Calculated properties

According to RPBE + harmonic transition-state theory on rescaled r²SCAN geometries and vibrations, F$_{i}$ migration in ZrSi$_{2}$ (Cmcm, no. 63) (fastest direction: [100]) (remark: not checked against measurements; most of the impurity would be trapped at vacancies, so a measured diffusivity would be lower) has a log10 of the diffusivity in m²/s (100 °C) of -12.5, a log10 of the diffusivity in m²/s (400 °C) of -9.6, a log10 of the diffusivity in m²/s (800 °C) of -8.3, an activation energy of diffusion (Arrhenius slope at 400 °C) of 0.48 eV and a log10 of the diffusion prefactor D0 in m²/s (400 °C) of -6.0.